We ran r2SCAN on WPbRaO₆ (P312) and found that its lowest optical phonon frequency at Γ (imaginary shown as negative) is 34.40 cm-1, its ⟨ε∞⟩ is 4.467 and its static refractive index n(0) averaged over directions is 2.114.
We ran r²SCAN+D3(BJ) on Ac₂SeSBr₂ (P4̄m2) and found that its electron effective mass m* is 0.57 mₑ.
We ran PET-OMAD-S (machine-learned potential) on Ga₅In₂P₄As₃ (Cm) and found that its Debye characteristic temperature from elastic data is 321.6 K.
We ran r2SCAN on GaAlNa₂S₄ (I4̄2m) (remark: doubtful) and found that its hole effective mass mh* harmonically averaged over directions is 0.792 mₑ.
When Zn₂SCl₂ (P3̄m1) is calculated with rVV10 (remark: without LO-TO splitting), the highest phonon wavenumber at q = 0 (without LO–TO splitting) is 270 cm-1.
We ran r2SCAN on PbK₂STe (P2₁/m) and found that its hole effective mass mh* harmonically averaged over directions is 0.688 mₑ and its highest Γ-point phonon frequency of the simulation cell is 289.6 cm-1.
We ran RPA@r²SCAN on HfSnO4 (Cmmm) and found that its heat of formation is -2.83 eV/atom.
We ran PBEsol on Fe₂Sr₂OS₂Cl₂ (I4/mmm) and found that its net magnetic moment μ is 0.88 μB/atom.
When Sc2HfCu (P4/mmm) is calculated with r²SCAN+SOC, the computed band gap is 0.00 eV.
We ran LDA on AlGaTe3 (P21/m) and found that its computed band gap is 0.55 eV.
We ran r2SCAN on PtCa₆O₈ (Fm3̄m) (remark: without LO-TO splitting) and found that its highest phonon wavenumber at q = 0 (without LO–TO splitting) is 527 cm-1.
We ran PBEsol on Ba₂KPO (P4/mmm) and found that its computed minimum vertical band gap is 0.420 eV.
When PZT 50/50 (Pb₂ZrTiO₆) (Cm) (-4.5% biaxial strain in the (010) plane) is calculated with PBEsol, the cell volume per atom is 12.8 Å³/atom.
When Mg2SeTe (P4/mmm) is calculated with PBEsol, the lowest optical phonon frequency at Γ (imaginary shown as negative) is 39.16 cm-1.
When CaAgSeCl (R-3m) is calculated with rVV10, the C13 is 29.94 GPa, the C33 is 31.56 GPa, the C44 is 23.08 GPa and the Poisson's ratio (Hill) is 0.309.
When Ta2Mo (Cmcm) is calculated with SCAN, the computed band gap is 0.00 eV.
We ran r2SCAN on Sn4STe3 (R-3m) (+2% uniaxial strain along [11-20], other dimensions held) and found that its computed band gap is 0.00 eV.
We ran HSE06 on Pb₂Cs₂I₃Cl₂Br (Amm2) (remark: doubtful: it includes the strain energy of another functional's geometry) and found that its mixing energy relative to Cs₂Pb₂Cl₅Br and Cs₂Pb₂I₅Br in the Amm2 structure is 7.835 meV atom⁻¹.
We ran r2SCAN on Ru4Al3In9 (P1) (remark: doubtful: the gap is so narrow that the bands may be crossed or inverted) and found that its computed band gap is 0.05 eV.
When Al₂InSc₂N₅ (R3m) is calculated with HSE06, the bulk elastic modulus is 230 GPa.
We ran r2SCAN on Cd₂MgS₃ (P3̄m1) (+1.5% biaxial strain in the (0001) plane) and found that its elastic strain energy is 4.005 meV atom⁻¹ and its mean in-plane stress (negative in compression) is 2.160 GPa.
When rock-salt CdS (Fm-3m) (+0.5% uniaxial strain along [111]) is calculated with PBE0, the computed minimum vertical band gap is 3.177 eV. In the lab, unstrained CdS (hexagonal, P63mc) shows a band gap of 2.42 eV.
When HgCu₂SiSeTe₃ (Cm) (-3.6% uniaxial strain along [100], other dimensions held) is calculated with r2SCAN, the elastic strain energy is 10.23 meV atom⁻¹ and the applied uniaxial stress (σ > 0 for tension) is -3.523 GPa.
We ran SevenNet-0 (machine-learned potential) on CuPt₂Sc (I4/mmm) (remark: without LO-TO splitting) and found that its highest phonon wavenumber at q = 0 (without LO–TO splitting) is 184 cm-1.